Calculations on triclinic Au$_{2}$CuPS$_{4}$ in No. 1 with r²SCAN yield an electron effective mass for density of states calculations of 0.45 m0, an effective DOS N$_{c}$ (T = 300 K) of 7.5e+18 per cm³, a CB1–CB2 separation of 0.36 eV, a m$_{h}$* of 0.52 m0, a m*$_{DOS}$,h of 0.64 m0 and a 300 K effective density of valence-band states N$_{V}$ of 1.3e+19 per cm³.
Calculations on triclinic PdNa$_{6}$F$_{12}$ in No. 2 with r²SCAN yield an electron effective mass for density of states calculations of 17 m0, an effective DOS N$_{c}$ (T = 300 K) of 1.7e+21 per cm³, an energy offset of the next same-spin conduction band of 0.29 eV, a m*$_{DOS}$,h of 23 m0, a 300 K effective density of valence-band states N$_{V}$ of 2.7e+21 per cm³ and a VB1–VB2 splitting in the spin channel of the VBM of 0.05 eV.
Calculations on orthorhombic Rb$_{2}$AsF$_{5}$ in No. 63 with r²SCAN yield an electron effective mass for density of states calculations of 2.4 m0, an effective DOS N$_{c}$ (T = 300 K) of 9.5e+19 per cm³, a CB1–CB2 separation of 0.02 eV, a m$_{h}$* of 19 m0, a m*$_{DOS}$,h of 23 m0 and a 300 K effective density of valence-band states N$_{V}$ of 2.8e+21 per cm³.
Calculations on Ba2Ca(BO3)2 in R-3m with r²SCAN yield an electron effective mass for density of states calculations of 0.58 m0, an effective DOS N$_{c}$ (T = 300 K) of 1.1e+19 per cm³, a CB1–CB2 separation of 0.22 eV, a m$_{h}$* of 1.8 m0, a m*$_{DOS}$,h of 2.2 m0 and a 300 K effective density of valence-band states N$_{V}$ of 8e+19 per cm³.
Calculations on monoclinic RbNpP$_{2}$O$_{8}$ in No. 12 with r²SCAN yield an electron effective mass for density of states calculations of 7.5 m0, an effective DOS N$_{c}$ (T = 300 K) of 5.1e+20 per cm³, an energy offset of the next same-spin conduction band of 0.06 eV, an energy separation to the opposite-spin conduction band minimum of 0.64 eV, a m$_{h}$* of 11 m0 and a m*$_{DOS}$,h of 6.8 m0.
Calculations on HgCd2S3 in Cmc21 with r²SCAN+rVV10 yield an electron effective mass for density of states calculations of 0.12 m0, an effective DOS N$_{c}$ (T = 300 K) of 1e+18 per cm³, a CB1–CB2 separation of 1.51 eV, a m$_{h}$* of 1.1 m0, a m*$_{DOS}$,h of 1.6 m0 and a 300 K effective density of valence-band states N$_{V}$ of 5.3e+19 per cm³.
Calculations on rhombohedral CdHgBr$_{2}$ in No. 166 with r²SCAN+rVV10 yield an electron effective mass for density of states calculations of 0.27 m0, an effective DOS N$_{c}$ (T = 300 K) of 3.6e+18 per cm³, a CB1–CB2 separation of 2.43 eV, a m$_{h}$* of 1.1 m0, a m*$_{DOS}$,h of 3.8 m0 and a 300 K effective density of valence-band states N$_{V}$ of 1.9e+20 per cm³.
Calculations on Ti-umbite (K$_{2}$TiSi$_{3}$O$_{9}$·H$_{2}$O) with r²SCAN yield an electron effective mass for density of states calculations of 15 m0, an effective DOS N$_{c}$ (T = 300 K) of 1.5e+21 per cm³, a CB1–CB2 separation of 0.00 eV, a m$_{h}$* of 16 m0, a m*$_{DOS}$,h of 12 m0 and a 300 K effective density of valence-band states N$_{V}$ of 1.1e+21 per cm³.
With r²SCAN, we obtain for rhombohedral Sc$_{7}$Cl$_{12}$ in No. 146 an electron effective mass for density of states calculations of 7.5 m0, an effective DOS N$_{c}$ (T = 300 K) of 5.1e+20 per cm³, an energy offset of the next same-spin conduction band of 0.01 eV, a m$_{h}$* of 34 m0, a m*$_{DOS}$,h of 9.8 m0 and a 300 K effective density of valence-band states N$_{V}$ of 7.7e+20 per cm³.
With r²SCAN+U, we obtain for MnPaReO6 in P-31c an electron effective mass for density of states calculations of 5.5 m0, an effective DOS N$_{c}$ (T = 300 K) of 3.2e+20 per cm³, an energy offset of the next same-spin conduction band of 0.01 eV, an energy separation to the opposite-spin conduction band minimum of 0.29 eV, a m$_{h}$* of 7.8 m0 and a m*$_{DOS}$,h of 5.8 m0.
With r²SCAN, we obtain for monoclinic Ag$_{5}$KF$_{6}$ in No. 12 an electron effective mass for density of states calculations of 0.55 m0, an effective DOS N$_{c}$ (T = 300 K) of 1e+19 per cm³, a CB1–CB2 separation of 4.19 eV, a m$_{h}$* of 2.7 m0, a m*$_{DOS}$,h of 9.1 m0 and a 300 K effective density of valence-band states N$_{V}$ of 6.9e+20 per cm³.
Calculations on trigonal Sr$_{10}$P$_{6}$O$_{24}$S in No. 147 with r²SCAN yield an electron effective mass for density of states calculations of 0.90 m0, an effective DOS N$_{c}$ (T = 300 K) of 2.1e+19 per cm³, a CB1–CB2 separation of 1.49 eV, a m$_{h}$* of 18 m0, a m*$_{DOS}$,h of 15 m0 and a 300 K effective density of valence-band states N$_{V}$ of 1.4e+21 per cm³.
With r²SCAN, we obtain for CaZnOS in Pca21 an electron effective mass for density of states calculations of 0.36 m0, an effective DOS N$_{c}$ (T = 300 K) of 5.4e+18 per cm³, a CB1–CB2 separation of 0.29 eV, a m$_{h}$* of 1.1 m0, a m*$_{DOS}$,h of 1.2 m0 and a 300 K effective density of valence-band states N$_{V}$ of 3.1e+19 per cm³.
Calculations on spinel Rh$_{2}$MgO$_{4}$ with r²SCAN yield an electron effective mass for density of states calculations of 2.2 m0, an effective DOS N$_{c}$ (T = 300 K) of 8e+19 per cm³, a CB1–CB2 separation of 0.00 eV, a m$_{h}$* of 4.5 m0, a m*$_{DOS}$,h of 11 m0 and a 300 K effective density of valence-band states N$_{V}$ of 9.7e+20 per cm³.
Calculations on NaSrI3 in P-6 with r²SCAN+rVV10 yield an electron effective mass for density of states calculations of 1.9 m0, an effective DOS N$_{c}$ (T = 300 K) of 6.7e+19 per cm³, a CB1–CB2 separation of 0.60 eV, a m$_{h}$* of 1.9 m0, a m*$_{DOS}$,h of 2.9 m0 and a 300 K effective density of valence-band states N$_{V}$ of 1.2e+20 per cm³.
With r²SCAN+rVV10, we obtain for monoclinic HgPF$_{6}$Cl in No. 5 an electron effective mass for density of states calculations of 0.71 m0, an effective DOS N$_{c}$ (T = 300 K) of 1.5e+19 per cm³, a m$_{h}$* of 4.7 m0, a m*$_{DOS}$,h of 12 m0, a 300 K effective density of valence-band states N$_{V}$ of 9.9e+20 per cm³ and an E(VB) − E(VB−1) of 0.40 eV.
With r²SCAN, we obtain for monoclinic aluminum rubidium sulfate (RbAl(SO$_{4}$)$_{2}$) in No. 12 an electron effective mass for density of states calculations of 0.54 m0, an effective DOS N$_{c}$ (T = 300 K) of 9.9e+18 per cm³, a CB1–CB2 separation of 1.44 eV, a m$_{h}$* of 3.5 m0, a m*$_{DOS}$,h of 7.3 m0 and a 300 K effective density of valence-band states N$_{V}$ of 5e+20 per cm³.
Calculations on KTP-type KSnO$_{5}$As with r²SCAN yield an electron effective mass for density of states calculations of 0.40 m0, an effective DOS N$_{c}$ (T = 300 K) of 6.4e+18 per cm³, a CB1–CB2 separation of 0.86 eV, a m$_{h}$* of 3.7 m0, a m*$_{DOS}$,h of 5.8 m0 and a 300 K effective density of valence-band states N$_{V}$ of 3.5e+20 per cm³.
Calculations on triclinic CoRe$_{2}$O$_{8}$·4H$_{2}$O in No. 2 with r²SCAN+U+rVV10 yield an electron effective mass for density of states calculations of 7.1 m0, an effective DOS N$_{c}$ (T = 300 K) of 4.8e+20 per cm³, an energy offset of the next same-spin conduction band of 0.03 eV, an energy separation to the opposite-spin conduction band minimum of 0.03 eV, a m*$_{DOS}$,h of 17 m0 and a 300 K effective density of valence-band states N$_{V}$ of 1.7e+21 per cm³.
Calculations on NaTlCl2 in R-3m with r²SCAN+rVV10 yield an electron effective mass for density of states calculations of 1.3 m0, an effective DOS N$_{c}$ (T = 300 K) of 3.7e+19 per cm³, a CB1–CB2 separation of 2.69 eV, a m$_{h}$* of 0.96 m0, a m*$_{DOS}$,h of 1.3 m0 and a 300 K effective density of valence-band states N$_{V}$ of 3.8e+19 per cm³.
With r²SCAN, we obtain for rhombohedral ZrCuNS in No. 166 an electron effective mass for density of states calculations of 2.8 m0, an effective DOS N$_{c}$ (T = 300 K) of 1.2e+20 per cm³, a CB1–CB2 separation of 1.02 eV, a m$_{h}$* of 1.2 m0, a m*$_{DOS}$,h of 2.2 m0 and a 300 K effective density of valence-band states N$_{V}$ of 8.1e+19 per cm³.
With r²SCAN+rVV10, we obtain for As4Ba2Be2Th in C2/m an electron effective mass for density of states calculations of 0.39 m0, an effective DOS N$_{c}$ (T = 300 K) of 6.2e+18 per cm³, a CB1–CB2 separation of 1.24 eV, a m$_{h}$* of 0.51 m0, a m*$_{DOS}$,h of 1.3 m0 and a 300 K effective density of valence-band states N$_{V}$ of 3.7e+19 per cm³.
Calculations on Mg2TcO4 in Imm2 with r²SCAN yield an electron effective mass for density of states calculations of 5.6 m0, an effective DOS N$_{c}$ (T = 300 K) of 3.3e+20 per cm³, an energy offset of the next same-spin conduction band of 0.03 eV, a m$_{h}$* of 4.2 m0, a m*$_{DOS}$,h of 4.8 m0 and a 300 K effective density of valence-band states N$_{V}$ of 2.7e+20 per cm³.
With r²SCAN+rVV10, we obtain for monoclinic Rb$_{6}$HCl$_{5}$ in No. 12 an electron effective mass for density of states calculations of 1.0 m0, an effective DOS N$_{c}$ (T = 300 K) of 2.6e+19 per cm³, a CB1–CB2 separation of 0.92 eV, a m$_{h}$* of 35 m0, a m*$_{DOS}$,h of 19 m0 and a 300 K effective density of valence-band states N$_{V}$ of 2e+21 per cm³.
With r²SCAN+rVV10, we obtain for CsSbSe2 in P21/c an electron effective mass for density of states calculations of 0.87 m0, an effective DOS N$_{c}$ (T = 300 K) of 2e+19 per cm³, a CB1–CB2 separation of 0.57 eV, a m$_{h}$* of 1.3 m0, a m*$_{DOS}$,h of 2.3 m0 and a 300 K effective density of valence-band states N$_{V}$ of 8.8e+19 per cm³.
With r²SCAN+rVV10, we obtain for rhombohedral CuLaPI in No. 166 an electron effective mass for density of states calculations of 1.9 m0, an effective DOS N$_{c}$ (T = 300 K) of 6.5e+19 per cm³, a CB1–CB2 separation of 0.62 eV, a m$_{h}$* of 3.1 m0, a m*$_{DOS}$,h of 5.7 m0 and a 300 K effective density of valence-band states N$_{V}$ of 3.4e+20 per cm³.
Calculations on triclinic C$_{18}$H$_{10}$Cl$_{2}$ in No. 2 with r²SCAN+rVV10 yield an electron effective mass for density of states calculations of 5.5 m0, an effective DOS N$_{c}$ (T = 300 K) of 3.2e+20 per cm³, a CB1–CB2 separation of 0.08 eV, a m$_{h}$* of 4.0 m0, a m*$_{DOS}$,h of 3.4 m0 and a 300 K effective density of valence-band states N$_{V}$ of 1.6e+20 per cm³.
Calculations on tetragonal Ga$_{3}$Cs in No. 119 with r²SCAN yield an electron effective mass for density of states calculations of 0.57 m0, an effective DOS N$_{c}$ (T = 300 K) of 1.1e+19 per cm³, a CB1–CB2 separation of 0.60 eV, a m$_{h}$* of 0.23 m0, a m*$_{DOS}$,h of 1.7 m0 and a 300 K effective density of valence-band states N$_{V}$ of 5.8e+19 per cm³.
Calculations on La2NiSnO6 in R-3 with r²SCAN+U yield an electron effective mass for density of states calculations of 3.1 m0, an effective DOS N$_{c}$ (T = 300 K) of 1.4e+20 per cm³, an energy offset of the next same-spin conduction band of 0.32 eV, a m$_{h}$* of 1.1 m0, a m*$_{DOS}$,h of 2.3 m0 and a 300 K effective density of valence-band states N$_{V}$ of 8.8e+19 per cm³.
With r²SCAN+U, we obtain for triclinic V$_{4}$O$_{3}$F$_{9}$ in No. 1 an electron effective mass for density of states calculations of 8.3 m0, an effective DOS N$_{c}$ (T = 300 K) of 6e+20 per cm³, an energy offset of the next same-spin conduction band of 0.03 eV, an energy separation to the opposite-spin conduction band minimum of 0.80 eV, a m$_{h}$* of 4.2 m0 and a m*$_{DOS}$,h of 7.2 m0.
With r²SCAN+rVV10, we obtain for tetragonal barium trisulfide (BaS$_{3}$) in No. 113 an electron effective mass for density of states calculations of 1.4 m0, an effective DOS N$_{c}$ (T = 300 K) of 4e+19 per cm³, a CB1–CB2 separation of 0.08 eV, a m$_{h}$* of 1.5 m0, a m*$_{DOS}$,h of 2.3 m0 and a 300 K effective density of valence-band states N$_{V}$ of 8.7e+19 per cm³.
With r²SCAN+rVV10, we obtain for monoclinic SrBa$_{2}$B$_{2}$S$_{6}$ in No. 12 an electron effective mass for density of states calculations of 0.82 m0, an effective DOS N$_{c}$ (T = 300 K) of 1.9e+19 per cm³, a CB1–CB2 separation of 0.95 eV, a m$_{h}$* of 0.94 m0, a m*$_{DOS}$,h of 2.0 m0 and a 300 K effective density of valence-band states N$_{V}$ of 7.2e+19 per cm³.